According to r2SCAN+rVV10, Hf1 Mo1 S2 Te2 [P3̄m1] (remark: doubtful: it relaxed to a cell whose proportions differ from the given one's by over 8%) has a formation energy of -0.68 eV/atom.
At the DFT (r2SCAN) level, ordered Sc₀.₇₅In₀.₂₅N [Pm3̄m] (7.5 GPa) shows a lattice constant a of 4.502 Å, a density of 5.564 g/cm³, a mean distance to the nearest neighbour of 2.251 Å, a shortest distance from Sc to its first shell of neighbours of 2.251 Å, a longest distance from Sc to its first shell of neighbours of 2.251 Å and a change in volume of -3.371 %.